DFT results

S_Ir at the 1/2⟨110⟩ edge dislocation in Ir (space group Fm3̄m) (b = 1/2⟨110⟩, line direction ⟨112⟩, slip plane (111), defect spacing of 9.4 Å along the line) was studied in PBEsol, where its S nearest-neighbour distance at the dislocation core equals 2.24 Å, its Löwdin atomic charge of S at the dislocation core equals 0.15 e, its distance of the lowest-energy site from the dislocation core centre equals 2.1 Å and its ΔV/V (Voronoi) of its most favorable site in the clean core equals 5.8 %.